## Al3PAsSb [P3m1], on the lattice of Ga3PAsSb
DFT (PBEsol) results
remark: doubtful: the gap is so narrow that the bands may be inverted
hole eff. mass (directional harmonic avg.): 0.276 m_0